D024 HfPt3 (P63/mmc): theory against experiment

Formation energy. Calculations give -1.073 eV/atom with DFT (PBE), -1.15 eV/atom with r2SCAN meta-GGA, -1.094 eV/atom with PET-OMat-S (machine-learned potential) and -1.097 eV/atom with DFT (PBEsol). Measurements give -513 kJ/mol, or -1.33 eV/atom (formation enthalpy, 298 K).